{"formula": "amorphous Ta2O5 bearing 4.7 OH groups per square nanometer", "case": "N atom (in C8H19N2Ta; bonded to C and Ta) of the adsorbed product of the step O-H* + O-Ta(NtBu)(NEt2)2* → (O)2Ta(NtBu)(NEt2)* + HNEt2 (earlier: Ta(NtBu)(NEt2)3 binds at O-H and loses NEt2 as HNEt2), coverage = 0.79/nm2", "xc": "r2SCAN on r2SCAN+rVV10 geometries", "remark": "one small patch, and a learned potential made the glass; the surface is metastable, as it has a lower form; the product may have lower forms", "ground-state QTAIM charge of N [e]": -1.25, "q_Bader(N) with the core hole (hole charge included) [e]": -1.11, "gain in QTAIM electron population of the adsorbate due to the core hole (exaggerates the charge transfer)": 0.26}
{"formula": "Co(CH2CHCH2)(CO)3(ads) → Co(CH2CHCH2)(CO)2(ads) + CO(ads) on CoSi2(111) (Si termination, Cl precoverage 8.1 nm⁻²)", "case": "cell cross-section 1.49 nm^2", "xc": "harmonic transition-state theory on optB88-vdW//rev-vdW-DF2", "remark": "the same calculation in rev-vdW-DF2 missed its lab check on clean surfaces' barriers; the layer rearranges into a higher form than its reference, and a lower one may exist; the barrier may be far too high, as the top wasn't joined to the reactant; any barrier to entering the layer is left out; no saddle, as the path falls straight to the products; may be too fast, as any rise to the separated fragments isn't counted", "log10 of the reactive sticking coefficient at 300 °C, neglecting site blocking by the layer": -4.3}
{"formula": "ZB InP", "case": "Va_P–H_i complex, charge +1, spin 1/2, about Cs symmetry, nucleus: P with 4 In at 2.54 to 2.56 Å, 2.56 Å from the atom with the most spin, mean of 2 alike", "xc": "HSE06", "remark": "this charge is never the stable one; the isotropic part lacks core polarization", "³¹P principal hyperfine coupling constant (smallest in magnitude) [MHz]": 102, "³¹P A-tensor principal component of second-largest magnitude [MHz]": 105, "³¹P principal hyperfine coupling constant (largest in magnitude) [MHz]": 171}
{"formula": "amorphous mixed oxide of indium, gallium and zinc in the atomic proportions 2:1:1", "case": "O atom (bonded to 3 In and 1 Ga; 2.64 Å from the defect) at an O vacancy (charge 0; the missing O was bonded to 1 In, 2 Ga and 1 Zn; nearest metals Ga at 1.6 Å, Ga at 1.6 Å, In at 2.2 Å, Zn at 2.4 Å and In at 3.7 Å)", "xc": "LAK on r2SCAN geometries", "remark": "such values missed their lab check; a learned potential made the glass", "¹⁷O C_Q [MHz]": -2.03}
{"formula": "monoclinic β polymorph of Ga2O3 (C2/m) with Ga-site Lu doping (site fraction 4.17%, dopant density 1.6×10²¹/cm³)", "case": "periodic supercell, dopant charge state q = 0, site next to 6 O, undoped r2SCAN cell parameters, site point group m, SOC not included", "xc": "TASK on r2SCAN geometries", "remark": "not checked against measurements", "theoretical undoped band-gap energy Eg0 [eV]": 4.058, "theoretical energy gap between the highest occupied and lowest unoccupied bands of the doped cell on the k-point mesh [eV]": 4.213}
{"formula": "alpha-quartz SiO2", "case": "As_Si–S_O complex, charge 0, spin 1/2, about C1 symmetry, nucleus: O with 2 Si at 1.61 Å, 6.27 Å from the atom with the most spin", "xc": "HSE06", "isotropic ¹⁷O hyperfine constant A_iso [MHz]": -5.24, "¹⁷O anisotropic HFCC A_aniso (A∥ = A_iso + 2A_aniso) [MHz]": -1.55, "eQV_zz/h at the ¹⁷O nucleus [MHz]": -5.14, "EFG asymmetry parameter η": 0.32, "spin-up minus spin-down electron count in the atom's Voronoi cell [electrons]": 0.009, "Ns↑ − Ns↓ in the atom's PAW sphere [electrons]": 0.001}
{"formula": "Al7BN8", "sg": "Cm, No. 8", "case": "Ag_Al, ordered-alloy cell, site 4b, N coordination number 4, mean interatomic distance to these N atoms 1.90 Å", "xc": "HSE06", "full width at half maximum of the emission band at 300 K for electron capture at charge -1 [eV]": 0.55}
{"formula": "ordered Hf0.5Zr0.5O2", "sg": "Pc, No. 7", "case": "Si_Hf–H_i complex, polar orthorhombic phase, Hf and Zr in alternate (001) planes, charge 0, spin 1/2, about C1 symmetry, nucleus: O with 1 Si at 1.64 Å, 1 Hf at 2.12 Å and 1 Zr at 2.26 Å, 1.64 Å from the atom with the most spin", "xc": "PBEsol on HSE06 geometries", "remark": "this charge is never the stable one", "isotropic ¹⁷O hyperfine constant A_iso [MHz]": -25.1, "¹⁷O anisotropic HFCC A_aniso (A∥ = A_iso + 2A_aniso) [MHz]": -5.47, "eQV_zz/h at the ¹⁷O nucleus [MHz]": 2.96, "spin-up minus spin-down electron count in the atom's Voronoi cell [electrons]": 0.033}
{"formula": "hydroxylated α-Al2O3(0001) (15.3 bridging OH nm⁻²)", "case": "reaction O-H* + SiH2(NMe2)2 → O-SiH2(NMe2)* + HNMe2 (first ligand exchange), slab area 1.37 nm² per cell", "xc": "RPBE//r2SCAN+rVV10", "remark": "r2SCAN+rVV10 missed its lab check on barriers", "activation energy from the adsorbed state [eV]": 0.91, "transition-state energy relative to the separated reactants [eV]": 1.53, "activation barrier for the reverse reaction, starting from the adsorbed products [eV]": 1.35, "effective activation barrier E_eff (maximum height of any state above any preceding state, desorption included) [eV]": 1.53}
{"formula": "amorphous InGaZnO4 (cooled at 3 K/ps)", "case": "defect-free", "xc": "r²SCAN", "remark": "such values missed their lab check, which had only other elements; a learned potential made the glass", "mean absolute C_Q(¹¹⁵In), avg. of 8 quenched samples [MHz]": 206, "mean absolute ¹¹⁵In quadrupolar coupling constant C_Q (minimum of 8 quenched samples) [MHz]": 181, "site-averaged absolute QCC (C_Q) of In-115, maximum among 8 quenched structures [MHz]": 227, "1σ variation of the mean ¹¹⁵In C_Q magnitude across 8 quenched samples [MHz]": 14}
{"formula": "reaction NbH3Cp2* → NbH2Cp2* + H* on Si-terminated NbSi2(10-12) precovered with 4.9 I per nm²", "case": "cell cross-section 2.05 nm^2", "xc": "harmonic transition-state theory on RPBE//rev-vdW-DF2", "remark": "the surface itself rearranges; may be too fast, as any rise to the separated fragments isn't counted; the reactant is unbound in this method, so this means little", "log10(k1/s⁻¹), forward step, T = 200 °C": 3.7, "log10(k1/s⁻¹), forward step, T = 300 °C": 5.3, "log10(k1/s⁻¹), forward step, T = 400 °C": 6.5}
{"formula": "amorphous oxide of In and Zn in the atomic ratio 1:1", "case": "Zn atom (bonded to 4 O; 3.40 Å from the defect) at an O vacancy (charge +2; the missing O was bonded to 1 In and 2 Zn; nearest metals Zn at 2.0 Å, In at 2.1 Å, Zn at 2.4 Å, Zn at 3.4 Å and Zn at 3.4 Å)", "xc": "HSE06 on r2SCAN geometries", "remark": "such values missed their lab check; a learned potential made the glass; includes a lasting rearrangement of the glass", "QCC C_Q for Zn-67 [MHz]": 23.8}
{"formula": "amorphous oxide of In and Ga in the atomic ratio 1:2", "case": "Ga atom (bonded to 5 O; 3.92 Å from the defect) at interstitial H (charge -1; as a hydroxyl; nearest metals Ga at 2.5 Å, Ga at 2.6 Å, In at 2.7 Å, In at 3.2 Å and Ga at 3.2 Å)", "xc": "r²SCAN", "remark": "such values missed their lab check; a learned potential made the glass; metals trap two of the electrons, and in HSE06 such forms are almost never as stable as charge +1", "⁷¹Ga quadrupolar coupling constant C_Q [MHz]": -17.5, "EFG asymmetry parameter η": 0.44}
{"formula": "gaseous SiF3(OCH2CF3)", "case": "name: trifluoro(2,2,2-trifluoroethoxy)silane", "xc": "binary-encounter-Bethe (BEB) theory on G0W0 levels//ωB97X-D3(BJ)", "remark": "not checked against measurements", "total electron-impact ionization cross section Q_ion(15 eV) [Å²]": 0.157, "total electron-impact ionization cross section Q_ion(20 eV) [Å²]": 1.64, "total electron-impact ionization cross section Q_ion(30 eV) [Å²]": 5.92, "total electron-impact ionization cross section Q_ion(50 eV) [Å²]": 10.8, "total electron-impact ionization cross section Q_ion(70 eV) [Å²]": 12.9, "total electron-impact ionization cross section Q_ion(100 eV) [Å²]": 13.9}
{"formula": "amorphous In-Ga-Zn oxide (In:Ga:Zn = 2:3:1)", "case": "O atom (bonded to 1 In and 2 Ga; 2.86 Å from the defect) at interstitial H (charge -1; as H on metal; nearest metals Ga at 1.9 Å, In at 1.9 Å, Ga at 3.0 Å, Ga at 3.2 Å and Ga at 3.3 Å)", "xc": "LAK on r2SCAN geometries", "remark": "such values missed their lab check; a learned potential made the glass; usually not the lowest form at this charge", "¹⁷O C_Q [MHz]": 4.60}
{"formula": "(110) facet of ZnF2", "case": "ligand transfer F* + Hacac → acac* + HF, which hands acac to a top Zn atom (originally bonded to 5 F), 1.65 nm^2 surface supercell", "xc": "HSE06-D3(BJ)//r2SCAN+rVV10", "remark": "not checked against measurements; the product has a lower form", "reaction energy at infinite separation of both reactants and products [eV]": 0.13, "desorption energy of the gaseous reaction product [eV]": 0.78}